formula & symmetry & case & functional & remark & magnetization M [μB/atom] \\
\hline
MnCo$_2$ intermetallic & Cmcm, orthorhombic & (0 1 0) surface plane, 19.0 Å film & mBEEF & doubtful & 2.22 \\